Simulation summary

Crystal, Space group, System, Theory, Remark, Result
Zr3Cr2N5, C2/m, "(1 0 0) slab, 13.1 Å thick", HSE12s, -, density of states within about 0.2 eV of the Fermi energy 0.144 states/eV per atom; electron spin polarization in an energy window around E_F -41.16 %; largest atomic spin magnetic moment 3.099 μB
AgSeO3, P21/m, -, optB86b-vdW, -, density of states within about 0.2 eV of the Fermi energy 0.708 states/eV per atom
Ti5In, Amm2, "(010) surface, 7.3 Å film", DFT (PBEsol), -, density of states within about 0.2 eV of the Fermi energy 1.491 states/eV per atom
LaIrAl, P-62m, "(10-10) slab, 12.2 Å thick", DFT (r2SCAN), -, density of states within about 0.2 eV of the Fermi energy 0.672 states/eV per atom
Mn2FeGa, Fm-3m, "(1 1 0) slab, 8.2 Å thick", DFT (PBEsol), -, density of states within about 0.2 eV of the Fermi energy 1.206 states/eV per atom; electron spin polarization in an energy window around E_F 18.61 %; largest atomic spin magnetic moment 3.174 μB
TlFeSe2, C2/m, -, OFR2, not the ground state; doubtful, density of states within about 0.2 eV of the Fermi energy 0.633 states/eV per atom
Sc6ZnAl5, Cmmm, "(0 1 0) slab, 7.1 Å thick", DFT (PBEsol), -, density of states within about 0.2 eV of the Fermi energy 0.977 states/eV per atom
ZnAl3, P4/mmm, "(1 1 0) slab, 6.0 Å thick", hybrid DFT (HSE06), -, density of states within about 0.2 eV of the Fermi energy 0.431 states/eV per atom
V5Al, Cmmm, "(100) surface, 8.6 Å film", hybrid DFT (HSE06), -, density of states within about 0.2 eV of the Fermi energy 0.785 states/eV per atom
Hf3TaFe4, P4/mmm, "(110) surface, 6.5 Å film", DFT (r2SCAN), -, density of states within about 0.2 eV of the Fermi energy 0.845 states/eV per atom; largest atomic spin magnetic moment 2.313 μB
TaRh2Ni, I4/mmm, -, LDA (VWN), -, density of states within about 0.2 eV of the Fermi energy 1.021 states/eV per atom; mean carrier speed at the Fermi energy 3.101 10⁵ m/s
ordered Hf0.2Ti0.8C, I4/mmm, -, DFT (PBEsol), -, density of states within about 0.2 eV of the Fermi energy 0.148 states/eV per atom; isotropic shear modulus μ (Hill approximation) 185.6 GPa; VRH Young's modulus 449.3 GPa; C11 502.0 GPa; C12 155.8 GPa; C13 115.3 GPa
LaIr2Al2, P4/nmm, -, DFT (r2SCAN), -, density of states within about 0.2 eV of the Fermi energy 0.442 states/eV per atom
LaPtAuSi2, -, "(100) film, ≈11-Å-thick layer with the outermost Au substituted by Pd, indices in the ordered crystal's lattice basis", DFT (r2SCAN), -, density of states within about 0.2 eV of the Fermi energy 0.485 states/eV per atom
MgLu2Ge2, P4/mbm, "(1 0 0) slab, 7.1 Å thick", BEEF-vdW, doubtful, density of states within about 0.2 eV of the Fermi energy 0.396 states/eV per atom
Zr2GaN, R3m, "(11-20) slab, 4.8 Å thick", r2SCAN+SOC, -, density of states within about 0.2 eV of the Fermi energy 0.636 states/eV per atom
FeCo2Pt, I-4m2, "(1 0 0) slab, 3.6 Å thick", DFT (PBEsol), -, density of states within about 0.2 eV of the Fermi energy 1.179 states/eV per atom; electron spin polarization in an energy window around E_F -65.12 %; largest atomic spin magnetic moment 3.041 μB
Pd6Ag5Bi, Cmmm, "(010) surface, 18.7 Å film", hybrid DFT (HSE06), -, density of states within about 0.2 eV of the Fermi energy 0.242 states/eV per atom
CuZnTe2, P3m1, "(11-20) surface, 6.2 Å film", r2SCAN+rVV10, -, density of states within about 0.2 eV of the Fermi energy 0.737 states/eV per atom
Ti6CuGa2, P-62m, "(10-10) slab, 12.6 Å thick", vdW-DF3-opt2, -, density of states within about 0.2 eV of the Fermi energy 1.389 states/eV per atom
ordered In0.6Al0.4P, C2/m, "(1 1 0) slab, 14.1 Å thick", hybrid DFT (HSE06), -, density of states within about 0.2 eV of the Fermi energy 0.294 states/eV per atom
Sc2Te, -, "(100) film, about 8 Å thick, with In for the outermost Sc", hybrid DFT (HSE06), -, density of states within about 0.2 eV of the Fermi energy 0.422 states/eV per atom
Ca4PdIn, C2/c, "(0 0 1) slab, 8.4 Å thick", r2SCAN+SOC, -, density of states within about 0.2 eV of the Fermi energy 0.612 states/eV per atom
Y3CoTe, P21/m, -, hybrid DFT (HSE06), -, density of states within about 0.2 eV of the Fermi energy 0.490 states/eV per atom